compound	case	method	shortest non-bonded adsorbate O to surface O distance [Å]
atomic O adsorbed on bare α-quartz SiO2(0001), closed by siloxane bridges	coverage 0.70 per nm²	r2SCAN+rVV10	2.58